Calculated properties

When the (100) facet of ThIrSi$_{3}$ (thorium iridium silicide) (I4mm) (4.2 Å thick) is calculated with HSE06 (remark: doubtful: it includes the strain energy of another functional's geometry), the E$_{surf}$ is 1.54 J m⁻².

We ran BLYP on the (110) facet of CaRhN (calcium rhodium nitride) (P4/mmm) (12.6 Å thick) (remark: doubtful: it includes the strain energy of another functional's geometry) and found that its E$_{surf}$ is 0.60 J m⁻².